Formula; Symmetry; System; Method; Remark; Conduction-band effective mass [m_0]; measured
O1 Sr1; P63/mmc; +2% biaxial strain in the (11-20) plane, other dimensions held; LDA; doubtful; 0.70; unstrained O1 Sr1 (Fm-3m): electron mass = 0.77 m_e (polaron, Hall mobility)
Be1 Cd3 S2 Se2; R3m; -; OFR2; -; 0.13; -
NiAs-type MgTe; -; -0.5% uniaxial strain along [1-100]; LDA; -; 0.26; -
Cu2 Se2 Te1 Ti1; Imm2; +1.5% biaxial strain in the (001) plane; SCAN+rVV10; -; 1.21; -
C6H12N2PdS4; P-1; at 4.5 GPa; rVV10; doubtful; 4.75; -
As2 Br1 Cl1 Sr4; Imma; -; PBEsol; -; 0.32; -
Bi1 O4 Sb1; I41/amd; on the lattice of BiVO4; LAK; doubtful; 0.86; -
O4 Pb3; Pbam; +0.5% uniaxial strain along [100]; SOGGA11; -; 0.57; -
Ca1 Pb2 S3; I4/mmm; -; HSE06; -; 0.23; -
Ba1 H5 Rh1 Sr1; Imm2; +2.4% uniaxial strain along [100]; r2SCAN; -; 0.68; -
MgHCl; P63/mmc; -; PBEsol; -; 0.41; -
C16H8N2; P-1; at 1 GPa; rVV10; -; 1.91; -